Formula; Symmetry; Functional; Volume [A^3/atom]
ordered GeS₁.₅Se₀.₅; No. 156; PBE+D3(BJ); 20.0